{"compound": "Mo2Co3Si4 (molybdenum cobalt silicide)", "space_group": "Imm2", "method": "DFT (r2SCAN)", "a-axis length [Å]": 3.846, "unit cell dimension b [Å]": 11.59, "c-axis lattice parameter [Å]": 5.466, "volumetric mass density [g/cm³]": 6.556, "avg. NN distance rNN [Å]": 2.340, "shortest bond length from Mo to its first coordination sphere [Å]": 2.356}
{"compound": "CsRbLa2O4 (cesium rubidium lanthanum oxide)", "space_group": "P-6m2", "system": "uniaxially strained by -3% along [1-100]", "method": "DD-RSH-CAM", "E_onset (α = 10 μm⁻¹) [eV]": 6.653, "spectral reflectance at 589 nm [%]": 8.730, "n(589 nm)": 1.839, "imaginary refractive index (589 nm)": 0.000, "n(193 nm)": 2.264, "imaginary refractive index (193 nm)": 0.100}
{"compound": "ScAlCl6 (scandium aluminum chloride)", "system": "2D form, +1.5% equibiaxial in-plane strain", "method": "DFT (LDA)", "remark": "doubtful", "hole eff. mass (directional harmonic avg.) [m₀]": 1.547}
{"compound": "Hg4Se3Te", "space_group": "R3m", "method": "B3LYP", "computed electronic band gap [eV]": 0.0}
{"compound": "Co4Ag3", "space_group": "R-3m", "system": "-0.75% uniaxial strain along [11-20]", "method": "PBEsol+DMFT", "largest local d moment surviving at long times in the paramagnet [Bohr magnetons]": 1.176, "maximum short-time (τ = 0) d-shell moment [Bohr magnetons]": 1.744, "quasiparticle mass enhancement 1/Z": 3.282}
{"compound": "C10H20MgO12", "space_group": "P-1", "system": "under 1.5 GPa pressure", "method": "optB88-vdW", "computed min. direct gap [eV]": 3.156}
{"compound": "CdBiAsO5", "space_group": "P-1", "system": "-3% (001) biaxial strain", "method": "DFT (r2SCAN)", "CBM effective mass [m₀]": 0.86}
{"compound": "Nb2MoSe4Te2", "space_group": "P3m1", "method": "DFT (r2SCAN)", "average DOS within approximately ±0.2 eV of the Fermi level [states/eV per atom]": 0.347, "spin polarization P close to the Fermi level [%]": -48.04, "maximum local spin moment [Bohr magnetons]": 0.612}
{"compound": "CoNiCu3", "space_group": "Cm", "system": "+3.6% shear strain between [001] and [010]", "method": "DFT (PBEsol)", "avg. NN distance rNN [Å]": 2.425, "shortest bond length from Cu to its first coordination sphere [Å]": 2.451, "maximum first-shell bond length around copper [Å]": 2.571}
{"compound": "DyCuPb", "space_group": "P63mc", "method": "hybrid DFT (HSE06)", "volume [Å^3/atom]": 23}
{"compound": "Co-Au-In compound Co3Au3In2", "space_group": "Pm", "method": "PBEsol+DMFT", "largest local d moment surviving at long times in the paramagnet [Bohr magnetons]": 1.199, "maximum short-time (τ = 0) d-shell moment [Bohr magnetons]": 1.698, "quasiparticle mass enhancement 1/Z": 3.415}
{"compound": "Ca4NiSe6", "space_group": "R-3c", "method": "DFT (r2SCAN)", "computed min. direct gap [eV]": 0.214}
{"compound": "Mn-Ag-Cu-Al compound MnAgCuAl", "space_group": "F-43m", "system": "-1% (001) biaxial strain", "method": "DFT (PBEsol)", "volumetric mass density [g/cm³]": 7.472, "avg. NN distance rNN [Å]": 2.635, "shortest bond length from Ag to its first coordination sphere [Å]": 2.635, "maximum first-shell bond length around silver [Å]": 2.635, "ε⊥ (normal to the (001) plane) [%]": 2.022}
{"compound": "Sc-Co-Al compound Sc2Co3Al", "space_group": "P63/mmc", "method": "PET-OMat-S (machine-learned potential)", "Hill-averaged shear modulus GH [GPa]": 45.28, "polycrystalline Young's modulus (Hill) [GPa]": 121.4, "elastic modulus C11 [GPa]": 212.5, "elastic modulus C12 [GPa]": 91.16, "elastic modulus C13 [GPa]": 84.55, "elastic modulus C33 [GPa]": 198.0}
{"compound": "Mo2NiCo", "space_group": "P4/mmm", "system": "on the lattice of Mo2RhCo", "method": "DFT (PBEsol)", "net magnetic moment μ [μB per atom]": 0.1}
{"compound": "K2Na2PoS", "space_group": "P4/nmm", "method": "PET-MAD-S 1.6+D3(BJ) (machine-learned potential)", "elastic modulus C44 [GPa]": 9.69, "Poisson's ratio (Voigt–Reuss–Hill average)": 0.280, "polycrystalline longitudinal sound velocity [km s⁻¹]": 3.299, "transverse wave speed cT in a polycrystalline solid [km s⁻¹]": 1.825, "Debye temperature from elastic wave velocities [K]": 194.8}
{"compound": "Hf-Mn-Rh-Fe compound HfMnRhFe", "space_group": "P-42m", "method": "DFT (PBEsol)", "volumetric mass density [g/cm³]": 11.56, "avg. NN distance rNN [Å]": 2.606, "a-axis length [Å]": 6.138, "c-axis lattice parameter [Å]": 5.982}
{"compound": "Pb3ZrTiRuO9", "space_group": "Amm2", "system": "+1.2% (100) biaxial strain", "method": "WC", "net magnetic moment μ [μB per atom]": 0.1}
{"compound": "Zr-Ti-Au compound Zr2Ti2Au", "space_group": "Cmmm", "method": "hybrid DFT (HSE06)", "computed electronic band gap [eV]": 0.0}
{"compound": "Ca2BiI (calcium bismuth iodide)", "space_group": "R-3m", "system": "keeping the Sr2BiI lattice", "method": "DFT (PBEsol)", "computed min. direct gap [eV]": 1.073}
{"compound": "Fe-Co-Pt-Ni compound FeCo2Pt5Ni2", "space_group": "P2/m", "method": "DFT (r2SCAN)", "volume [Å^3/atom]": 13}
{"compound": "Mn-Tl-Al compound Mn5Tl2Al", "space_group": "I4/mmm", "method": "DFT (LDA)", "remark": "not the ground state", "average DOS within approximately ±0.2 eV of the Fermi level [states/eV per atom]": 0.975, "spin polarization P close to the Fermi level [%]": 4.10, "maximum local spin moment [Bohr magnetons]": 2.200}
{"compound": "FeAg8", "space_group": "I4/mmm", "method": "DFT (r2SCAN)", "volumetric mass density [g/cm³]": 10.04, "avg. NN distance rNN [Å]": 2.846, "a-axis length [Å]": 8.688, "c-axis lattice parameter [Å]": 4.027, "mean distance d_avg of the 12 nearest atoms from the Fe site [Å]": 2.851}
{"compound": "Pd2AgSn", "space_group": "P4/mmm", "method": "hybrid DFT (HSE06)", "lowest zone-centre optic mode frequency (negative when imaginary) [cm⁻¹]": 68.27}